Calculated properties

At the r2SCAN meta-GGA level, the ε-FeSi(210) surface (P2_13) shows a surface energy of 2.13 J/m².

According to r2SCAN meta-GGA, the Fe6CoIrPt(01-16) surface (P-3m1) has a surface energy of 2.34 J/m².